Computed values

* PbBiInO6 (No. 102): r²SCAN cell volume per atom 13.6 Å³ per atom